r2SCAN predicts that a neutral P interstitial (P_{i}) in orthorhombic Ga3P2As in Pmn21, orthorhombic (supercell size: 24 atoms) has a largest displacement of a host atom of 1.325 angstrom.
r²SCAN+D3(BJ) gives monoclinic Re2VSe5Te in Cm, monoclinic a mass density of 8.257 g/cm³, an average nearest-neighbor distance of 2.498 angstrom, an a of 16.24 angstrom, a cell parameter along the b axis of 3.342 angstrom, a c lattice constant of 7.611 angstrom and a β (conventional cell) of 112.9 deg.
PBEsol predicts that a Nb-on-Ta substitution (Nb_{Ta}) (next to 2 Ag, 7 Al, 3 Cu and 4 Ta) in monoclinic Ta2AgCuAl2 in Pm, monoclinic (substituted fraction x = 1/12) (remark: doubtful: the average over energy may be far from the value at the Fermi level itself, and can even change the other way) has an electronic DOS in a window of about ±0.4 eV centered on the Fermi energy of 0.657 states/eV per atom.
PBEsol gives a (10-10) slab of hexagonal Zr2Ga in P63/mmc, hexagonal (slab thickness = 16.7 Å) an electronic DOS in a window of about ±0.2 eV centered on the Fermi energy of 1.177 states/eV per atom.
HISS predicts that a (010) slab of monoclinic ZrNbNiP in P21/m, monoclinic (slab thickness = 8.9 Å) has a calculated E_gap of 0.0 eV.
r²SCAN+SOC gives the (010) surface of TiRu6Al5 in Cmmm (6.3 Å film) (remark: doubtful: it includes the strain energy of another functional's geometry) a surface energy of 2.4 J/m^2.
HSE06 predicts that a Se-on-As substitution (Se_{As}) (site 1 of 2) in monoclinic ordered CdSnAs1.5Sb0.5 in C2, monoclinic (substituted fraction x = 1/12) (remark: doubtful: it includes the strain energy of another functional's geometry) has a substitution energy of 0.0 eV.
r²SCAN-L gives cubic HfSi (hafnium monosilicide) in Fm-3m, cubic an electronic DOS in a window of about ±0.4 eV centered on the Fermi energy of 0.255 states/eV per atom.
PBEsol predicts that a (100) slab of tetragonal ErFe2Si2 in I4/mmm, tetragonal (slab thickness = 5.8 Å) has a workfunction of 4.0 eV.
HSE06 predicts that a (110) slab of tetragonal Ba8Ca in I4/mmm, tetragonal (slab thickness = 9.0 Å) has a calculated E_gap of 0.0 eV.
TM gives monoclinic ordered Hg0.75Cd0.25Se0.25S0.25Te0.5 in Pm, monoclinic (remark: doubtful: it includes the strain energy of another functional's geometry) an excess enthalpy over a mechanical mixture of R3m Hg3CdSe2Te2 and R3m Hg3CdS2Te2 of -0.698 meV atom⁻¹.
HISS gives In substituting for Al in LaAg3Al2 in P6/mmm (1 in 12) an electronic DOS in a window of about ±0.4 eV centered on the Fermi energy of 0.438 states/eV per atom.
r²SCAN-L predicts that a Ge-on-Si substitution (Ge_{Si}) (5-fold site) in tetragonal ordered CaPd2Sn0.5Si1.5 in P-4m2, tetragonal (substituted fraction x = 1/12) has an electronic DOS in a window of about ±0.4 eV centered on the Fermi energy of 0.470 states/eV per atom.
PBEsol predicts that a neutral S-site vacancy (V_{S}) in a sheet of ordered In0.25Ga0.75Se0.75S0.25 (supercell size: 48 atoms) has an ionisation energy of 5.6 eV.
r²SCAN+D3(BJ)-ATM predicts that neutral interstitial Li (Li_{i}) in trigonal Ta2Sn3Se10 in P-3m1, trigonal (45 atoms per supercell, pure elements as reference) has a formation energy of -1.6 eV.
r2SCAN gives neutral interstitial H (H_{i}) in monoclinic Hf6N5 in C2/m, monoclinic (N-rich case, periodic cell with 33 atoms) a formation energy of -0.2 eV.
GAM predicts that the (100) surface of Mg2Zn3S5 in I-4m2 (3.9 Å film) has an ionisation energy of 6.4 eV.
HISS predicts that a 2D sheet of orthorhombic TaMoSe4 in Pmma, orthorhombic (number of layers: 2) has a calculated E_gap of 0.0 eV.
r2SCAN predicts that a (11-20) slab of trigonal YbZn2As2 in P-3m1, trigonal (slab thickness = 8.3 Å) has a surface energy of 0.8 J/m^2.
mBEEF predicts that a (11-20) slab of trigonal BaInGe in P3m1, trigonal (slab thickness = 11.4 Å) has an electronic DOS in a window of about ±0.2 eV centered on the Fermi energy of 0.462 states/eV per atom.
PBEsol gives the (10-10) surface of Ru3Co2 in P-3m1 (6.8 Å film) a surface energy of 3.0 J/m^2.
SG4 gives an Al-on-Ga substitution (Al_{Ga}) (3-fold site) in hexagonal Ba4SrInGa5 in P-6m2, hexagonal (substituted fraction x = 1/20) an electronic DOS in a window of about ±0.4 eV centered on the Fermi energy of 0.592 states/eV per atom.
r2SCAN gives monoclinic Y3CoTe in P21/m, monoclinic an a of 8.144 angstrom, a cell parameter along the b axis of 3.903 angstrom, a c lattice constant of 8.512 angstrom, a mass density of 5.785 g/cm³, an average nearest-neighbor distance of 2.858 angstrom and a β (conventional cell) of 105.9 deg.
HISS gives tetragonal Y2Ir4GaGe3 in P-4m2, tetragonal an electronic DOS in a window of about ±0.4 eV centered on the Fermi energy of 0.405 states/eV per atom.